Calculated properties

DFT-HSE06 gives a Si atom (bonded to 3 O at 1.66 to 1.84 Å and 1 Hf at 2.80 Å; 1.3 Å from the defect's centre; 0.7 Å into the amorphous SiO2 from the SiO2/HfO2 interface nearest the channel's upper face) at an O vacancy (charge 0; 0.1 Å into the amorphous HfO2 from the SiO2/HfO2 interface nearest the channel's upper face) in a stack of HfO2 on SiO2/Si(001) (remark: one small model of the interface; includes a wider rearrangement of the stack; atoms move off their sites) an IAO-derived net atomic charge q(Si) in the ground state of 1.07 e.
HSE06 ΔSCF on r2SCAN geometries predicts that the S_O–Li_Ga complex in monoclinic Ga2O3 (charge 0, on the Ga site with 4 O at 1.84 to 1.87 Å and the O site with 3 Ga at 1.84 to 1.94 Å, atom: Li with 4 O at 1.81 to 2.34 Å, 1 S at 2.52 Å and 1 Ga at 2.58 Å, part of the defect) (remark: such values missed their lab check, which had only other elements) has a Li 1s XPS chemical shift vs. Li on the Ga site (q = -2) of 0.92 eV.
DFT (LDA) predicts that Si,Ce-codoped polar orthorhombic Hf0.5Zr0.5O2 (Pca2₁) with 6.25% Si and 6.25% Ce on the cation sites (fully relaxed, one Hf14Zr14Si2Ce2O64 special quasirandom structure (SQS), single-domain, x_1 along the long axis and x_3 along P, with P referenced to fluorite) (remark: not checked against measurements) has an elastic stiffness constant C44 of 76 GPa, an elastic stiffness constant C55 of 60 GPa and an elastic stiffness constant C66 of 102 GPa.
r2SCAN on PBEsol geometries gives a random distribution of Rh on the Ni sublattice of Al1 Ni1 [#221] (defect-to-lattice-site ratio 2.8:100, corresponding to 6% of the nickel positions) an estimated relative weight of Ni states in the Fermi-level PDOS of 86 %, an estimated relative weight of Al states in the Fermi-level PDOS of 8 % and an estimated relative weight of Rh states in the Fermi-level PDOS of 6 %.
DFT-r2SCAN predicts that Si_Co at the CSL interface between B20-type CoSi(001) and WC-type TaN(0001) with Ta termination of the TaN (single antisite per 1.54 nm², domain-matched 8:21 in surface cells, rotated 0°, residual strain of -0.5% and -1.5% in the TaN) (remark: this method missed its lab check; an idealized interface, with no sites tried inside the TaN; r2SCAN probably overstates its magnetism; the host has moments that may be an artifact; the interface was relaxed in a higher electronic state; the conductor would break within itself first) has a ΔW_sep per antisite (Rice–Wang), antisite on the TaN fracture surface, negative if embrittling of -1.00 eV.
rev-vdW-DF2 predicts that the reaction AlI3* → AlI2* + I* on Al-terminated θ-CuAl2(001) precovered with 2.2 dmap per nm² (1.83 nm² cell, dmap: 1-dimethylamino-2-propoxide) (remark: the surface itself rearranges) has a transition-state Al–I bond length for the bond being broken of 3.36 angstrom, an imaginary frequency of the transition state (magnitude, rigid slab) of 78 cm⁻¹, a Bader charge on the adsorbate in the transition state (net) of -1.43 e and an E_ZPE(TS) − E_ZPE(IS) of -0.02 eV.
DFT (LDA) predicts that La,V-codoped polar orthorhombic HfO2 (Pca2₁) with 9.38% La and 9.38% V on the cation sites (fully relaxed, one Hf26La3V3O64 special quasirandom structure (SQS), single-domain, x_1 along the long axis and x_3 along P, with P referenced to fluorite) (remark: not checked against measurements) has a piezoelectric coefficient e33 of -2.68 C/m², a piezoelectric coefficient e31 of -5.25 C/m², a piezoelectric coefficient e32 of -3.08 C/m², a piezoelectric coefficient e15 of -0.56 C/m² and a piezoelectric coefficient e24 of 0.69 C/m².
DFT-HSE06 gives Hf on Al's site next to Mg on Al's site in wurtzite AlN [P63mc] (charge +1, spin 1/2, about Cs symmetry) a net unpaired spin on all aluminum atoms combined of -0.01 electrons, a net unpaired spin on all hafnium atoms combined of 0.00 electrons, a net unpaired spin on all magnesium atoms combined of 0.03 electrons and a net unpaired spin on all nitrogen atoms combined of 0.98 electrons.
optB86b-vdW on r2SCAN geometries predicts that vacancy-mediated migration of Li in Al [#225] (occupying the Al lattice site, associated with a missing Al atom) (remark: not checked against measurements) has a 3D migration barrier of 0.62 eV, a highest saddle-point energy for solute jumps, relative to the most stable solute–vacancy pair of 0.55 eV and a vacancy–solute binding energy, positive for attraction of -0.04 eV.
rev-vdW-DF2 predicts that diffusion of the pair of substitutional S and a vacancy on Si sites along the coincidence interface of tetragonal MoSi2(110) with two sheets of graphene (matched at 4:13 surface cells, rotated by 13.9°, graphene strained by 2.1% and 1.8%) (remark: the same calculation in r2SCAN missed its lab check; an idealized interface; may be too low, as the bulk's cell is small) has a migration barrier in the easiest direction minus the bulk's, plus the segregation energy of -2.30 eV.
r2SCAN+rVV10 predicts that the etch step (*N)2SiF2 + H(g) → (*N)SiF2• + *NH (H• breaking the Si-N back bond, from the N side; once the site has reacted with 1 HF; the site also has a dative bond to *NH2) on F/NH-terminated β-Si3N4(0001) (6.0 F/nm², 6.0 NH/nm²) (1.50 nm² surface cell) (remark: not checked against measurements) has a ΔE_ads prior to reaction (< 0 when bound) of -0.06 eV, a reaction energy from separated reactants to product of 0.81 eV and a ΔE_r for the best of the sites examined (separated reactants to product) of -0.05 eV.
r2SCAN+rVV10//rev-vdW-DF2 gives the reaction CH3CH2I* → CH2CH2I* + H* on Mo(110) precovered with 3.6 PF3 per nm² (1.12 nm² cell) (remark: the same calculation in rev-vdW-DF2 missed its lab check on clean surfaces' barriers; the clean surface's value is doubtful; the saddle is mainly another motion than the bond's breaking; further bonds break past the saddle) a transition-state energy relative to that on the clean surface, both referenced to the gas phase of -0.10 eV.